Simulation summary

## amorphous In-Ga-Zn-O (In:Ga:Zn = 4:1:1), O atom (bonded to 2 In and 1 Ga; 3.19 Å from the defect) at an O vacancy holding two H (charge +2; as one H on metal and a hydroxyl; the missing O was bonded to 3 In and 1 Ga; nearest metals In at 2.2 Å, In at 2.2 Å, In at 2.3 Å, Ga at 2.4 Å and In at 3.1 Å)
LAK on r²SCAN geometries results
remark: such values missed their lab check; a learned potential made the glass
electric quadrupole coupling constant C_Q of the O-17 nucleus: 4.67 MHz

## amorphous In-Ga-Zn-O (In:Ga:Zn = 3:1:1), O atom (bonded to 2 In and 1 Zn at 2.09 to 2.12 Å), quenched sample no. 1, free of defects
r2SCAN results
remark: such values missed their lab check; a learned potential made the glass
electric quadrupole coupling constant C_Q of the O-17 nucleus: -2.14 MHz
EFG tensor asymmetry: 0.74

## amorphous InGaZnO$_{4}$ quenched at 3 K/ps, O atom (bonded to 2 In and 2 Ga; 2.78 Å from the defect) at an O vacancy holding one H (charge -1; as H on metal; the missing O was bonded to 3 Ga; nearest metals Ga at 1.9 Å, Ga at 2.4 Å, Ga at 2.5 Å, Ga at 2.7 Å and Zn at 3.4 Å)
HSE06 on r²SCAN geometries results
remark: such values missed their lab check; a learned potential made the glass; it may ionize in a larger cell; metals trap two of the electrons, and in HSE06 such forms are almost never as stable as charge +1
electric quadrupole coupling constant C_Q of the O-17 nucleus: 3.78 MHz

## amorphous In-Ga-Zn oxide (In:Ga:Zn = 5:1:3), O atom (bonded to 1 In and 2 Ga; 3.15 Å from the defect) at an O vacancy (charge +2; the missing O was bonded to 1 In, 1 Ga and 2 Zn; nearest metals Zn at 2.0 Å, Zn at 2.3 Å, In at 2.6 Å, Ga at 2.9 Å and Ga at 3.2 Å)
r2SCAN results
remark: such values missed their lab check; a learned potential made the glass; includes a lasting rearrangement of the glass
electric quadrupole coupling constant C_Q of the O-17 nucleus: 4.92 MHz
EFG tensor asymmetry: 0.45

## amorphous In-Ga-Zn oxide (In:Ga:Zn = 2:1:1), O atom (bonded to 1 In and 2 Ga; 2.74 Å from the defect) at interstitial H (charge -1; as a hydroxyl; nearest metals In at 2.6 Å, In at 2.6 Å, Ga at 2.6 Å, In at 3.0 Å and In at 3.1 Å)
HSE06 on r²SCAN geometries results
remark: such values missed their lab check; a learned potential made the glass; it may ionize in a larger cell; metals trap two of the electrons, and in HSE06 such forms are almost never as stable as charge +1; includes a lasting rearrangement of the glass
electric quadrupole coupling constant C_Q of the O-17 nucleus: 5.32 MHz

## a-InZnO (In:Zn = 1:3), O atom (bonded to 1 In and 3 Zn; 3.40 Å from the defect) at an O vacancy holding one H (charge +1; as H on metal; the missing O was bonded to 3 In and 1 Zn; nearest metals Zn at 2.0 Å, In at 2.1 Å, In at 2.2 Å, In at 2.7 Å and Zn at 2.8 Å)
r2SCAN results
remark: such values missed their lab check; a learned potential made the glass; the sign means little, as η is near 1
electric quadrupole coupling constant C_Q of the O-17 nucleus: 2.10 MHz
EFG tensor asymmetry: 0.93

## am-In$_{2}$O$_{3}$, O atom (of a hydroxyl; neighbours In at 2.17 Å (which has 6 O), In at 2.35 Å (6 O); H at 0.995 Å; 0.99 Å from the defect) at interstitial H (charge +1; as a hydroxyl; nearest metals In at 2.4 Å, In at 2.4 Å, In at 2.8 Å, In at 2.9 Å and In at 3.3 Å)
HSE06 on r²SCAN geometries results
remark: such values missed their lab check; a learned potential made the glass
electric quadrupole coupling constant C_Q of the O-17 nucleus: -4.17 MHz
EFG tensor asymmetry: 0.46

## amorphous In-Ga-Zn oxide (In:Ga:Zn = 3:1:2), O atom (bonded to 1 In, 1 Ga and 2 Zn at 1.95 to 2.18 Å), defect-free, quenched sample 6
HSE06 on r²SCAN geometries results
remark: such values missed their lab check; a learned potential made the glass
electric quadrupole coupling constant C_Q of the O-17 nucleus: 0.85 MHz

## amorphous In-Ga-Zn oxide (In:Ga:Zn = 1:1:4), O atom (bonded to 2 In and 2 Zn at 1.99 to 2.17 Å), defect-free, quenched sample 4
r2SCAN results
remark: such values missed their lab check; a learned potential made the glass
electric quadrupole coupling constant C_Q of the O-17 nucleus: 2.37 MHz
EFG tensor asymmetry: 0.38

## amorphous In-Ga-Zn oxide (In:Ga:Zn = 3:2:1), O atom (bonded to 1 In, 2 Ga and 1 Zn; to 1 In, 1 Ga and 1 Zn without the defect; 2.60 Å from the defect) at interstitial H (charge -1; as H on metal; nearest metals Ga at 1.6 Å, In at 2.5 Å, In at 2.7 Å, Ga at 3.2 Å and Ga at 3.3 Å)
r2SCAN results
remark: such values missed their lab check; a learned potential made the glass; usually not the lowest form at this charge; includes a lasting rearrangement of the glass
electric quadrupole coupling constant C_Q of the O-17 nucleus: 2.72 MHz
EFG tensor asymmetry: 0.33

## amorphous In-Ga-Zn-O (In:Ga:Zn = 5:1:6), O atom (bonded to 1 In and 3 Zn; 3.38 Å from the defect) at an O vacancy (charge 0; the missing O was bonded to 1 In, 1 Ga and 2 Zn; nearest metals Ga at 1.7 Å, In at 1.8 Å, Zn at 1.9 Å, Zn at 2.8 Å and Zn at 2.9 Å)
r2SCAN results
remark: such values missed their lab check; a learned potential made the glass
electric quadrupole coupling constant C_Q of the O-17 nucleus: 2.65 MHz
EFG tensor asymmetry: 0.69

## amorphous In-Ga-Zn-O (In:Ga:Zn = 1:2:1), O atom (bonded to 1 Ga and 2 Zn; 3.05 Å from the defect) at an O vacancy (charge 0; the missing O was bonded to 2 Ga and 1 Zn; nearest metals Ga at 1.5 Å, Ga at 1.6 Å, Zn at 2.1 Å, Zn at 3.4 Å and Ga at 3.5 Å)
r2SCAN results
remark: such values missed their lab check; a learned potential made the glass
electric quadrupole coupling constant C_Q of the O-17 nucleus: 5.02 MHz
EFG tensor asymmetry: 0.32

## amorphous In-Ga-Zn-O (In:Ga:Zn = 4:2:3), O atom (bonded to 1 In, 2 Ga and 1 Zn at 1.89 to 2.61 Å), quenched sample no. 2, free of defects
r²SCAN with semicore states results
remark: such values missed their lab check; a learned potential made the glass
electric quadrupole coupling constant C_Q of the O-17 nucleus: -3.38 MHz

## amorphous In-Ga-Zn-O (In:Ga:Zn = 1:3:6), O atom (bonded to 4 Zn; 2.87 Å from the defect) at an O vacancy (charge 0; the missing O was bonded to 4 Zn; nearest metals Zn at 1.6 Å, Zn at 1.7 Å, Zn at 1.8 Å, Zn at 1.9 Å and Zn at 2.7 Å)
r2SCAN results
remark: such values missed their lab check; a learned potential made the glass
electric quadrupole coupling constant C_Q of the O-17 nucleus: 3.05 MHz
EFG tensor asymmetry: 0.09

## a-InGaO (In:Ga = 1:1), O atom (bonded to 1 In and 2 Ga; to 2 In and 2 Ga without the defect; 2.35 Å from the defect) at an O vacancy (charge +2; the missing O was bonded to 3 In and 1 Ga; nearest metals In at 2.2 Å, Ga at 2.3 Å, In at 2.5 Å, In at 2.6 Å and Ga at 3.8 Å)
LAK on r²SCAN geometries results
remark: such values missed their lab check; a learned potential made the glass
electric quadrupole coupling constant C_Q of the O-17 nucleus: 3.94 MHz

## amorphous In-Ga-Zn-O (In:Ga:Zn = 1:1:2), O atom (bonded to 2 In, 1 Ga and 1 Zn at 1.90 to 2.27 Å), quenched sample no. 5, free of defects
r2SCAN results
remark: such values missed their lab check; a learned potential made the glass
electric quadrupole coupling constant C_Q of the O-17 nucleus: 2.81 MHz
EFG tensor asymmetry: 0.89

## amorphous In-Ga-Zn-O (In:Ga:Zn = 2:2:1), O atom (bonded to 1 In, 1 Ga and 2 Zn; 3.67 Å from the defect) at interstitial H (charge -1; as H on metal; nearest metals Zn at 1.9 Å, In at 1.9 Å, In at 2.1 Å, In at 3.2 Å and In at 3.3 Å)
LAK on r²SCAN geometries results
remark: such values missed their lab check; a learned potential made the glass; usually not the lowest form at this charge
electric quadrupole coupling constant C_Q of the O-17 nucleus: -3.40 MHz

## a-InGaO (In:Ga = 3:1), O atom (bonded to 4 In at 2.10 to 2.47 Å), quenched sample no. 1, free of defects
r2SCAN results
remark: such values missed their lab check; a learned potential made the glass
electric quadrupole coupling constant C_Q of the O-17 nucleus: 0.94 MHz
EFG tensor asymmetry: 0.63

## amorphous In-Ga-Zn-O (In:Ga:Zn = 2:3:1), O atom (bonded to 1 In and 2 Ga; 2.98 Å from the defect) at an O vacancy holding one H (charge +1; as H on metal; the missing O was bonded to 1 In and 2 Ga; nearest metals Ga at 1.7 Å, In at 2.0 Å, Ga at 2.8 Å, Ga at 2.9 Å and Ga at 3.3 Å)
HSE06 on r²SCAN geometries results
remark: such values missed their lab check; a learned potential made the glass
electric quadrupole coupling constant C_Q of the O-17 nucleus: -3.09 MHz

## amorphous Ga2O3, O atom (bonded to 3 Ga; 3.37 Å from the defect) at an O vacancy (charge +2; the missing O was bonded to 3 Ga; nearest metals Ga at 2.6 Å, Ga at 2.8 Å, Ga at 2.8 Å, Ga at 3.0 Å and Ga at 3.2 Å)
HSE06 on r²SCAN geometries results
remark: such values missed their lab check; a learned potential made the glass
electric quadrupole coupling constant C_Q of the O-17 nucleus: 3.46 MHz

## amorphous In-Ga-Zn-O (In:Ga:Zn = 10:1:1), O atom (bonded to 4 In; 2.80 Å from the defect) at an O vacancy holding two H (charge +2; as one H on metal and a hydroxyl; the missing O was bonded to 2 In, 1 Ga and 1 Zn; nearest metals In at 2.1 Å, Zn at 2.2 Å, In at 2.2 Å, Ga at 2.4 Å and Ga at 3.7 Å)
HSE06 on r²SCAN geometries results
remark: such values missed their lab check; a learned potential made the glass
electric quadrupole coupling constant C_Q of the O-17 nucleus: 2.90 MHz

## amorphous In-Ga-Zn oxide (In:Ga:Zn = 1:3:2), O atom (bonded to 2 Ga and 2 Zn at 1.90 to 2.03 Å), defect-free, quenched sample 7
LAK on r²SCAN geometries results
remark: such values missed their lab check; a learned potential made the glass
electric quadrupole coupling constant C_Q of the O-17 nucleus: -1.98 MHz

## a-InGaO (In:Ga = 1:2), O atom (bonded to 1 In and 2 Ga; to 2 In and 2 Ga without the defect; 3.88 Å from the defect) at interstitial H (charge +1; as a hydroxyl; nearest metals Ga at 2.5 Å, In at 2.6 Å, In at 2.6 Å, In at 2.9 Å and In at 2.9 Å)
r2SCAN results
remark: such values missed their lab check; a learned potential made the glass; includes a lasting rearrangement of the glass
electric quadrupole coupling constant C_Q of the O-17 nucleus: 3.14 MHz
EFG tensor asymmetry: 0.18